[PBEsol+D3(BJ)] As2Sb2SeTe5 in Pm, #6, two-dimensional (2D) nanosheet, 2-layer (remark: doubtful): E_vac − E_CBM = 4.12 eV
[revPBE+D3(BJ)] AlBP2, two-dimensional (2D) nanosheet: E_vac − E_CBM = 3.48 eV
[r2SCAN+D4] Hg3Zn2SeTe4 in R3m, #160, (11-20) surface plane, 4.4 Å thick film: E_vac − E_CBM = 3.44 eV
[r2SCAN meta-GGA] rosiaite-type PbSb2O6, (11-20) surface plane, 5.4 Å thick film: E_vac − E_CBM = 4.28 eV